DFT results

| Crystal | Space group | System | Functional | E_vac − E_VBM [eV] |
|---|---|---|---|---|
| SiO2 | - | (001) film, about 8 Å thick, with Sn for the outermost Si | PBE | 4.68 |
| alpha-LiAlO2 | R-3m | (11-20) surface, 7.0 Å film | HSE06@PBE | 6.95 |
| TiSiO4(100) slab | Cmmm | 9.4 Å film | PBE | 7.45 |
| Hg2SSe(10-10) slab | P63mc | 11.3 Å film | HSE06 | 5.93 |
| stannite Cu2CdGeSe4(100) slab | I-42m | 8.6 Å film | PBE | 5.29 |
| aluminum oxide (Al2O3) | R-3 | (11-20) slab, 9.6 Å film | LDA | 7.69 |
| indium gallium antimonide (InGaSb2) | P3m1 | (11-20) slab, 8.9 Å film | HSE06 | 5.11 |
| Cd3Se2S(010) slab | Cmc21 | 11.0 Å film | revTPSS | 5.80 |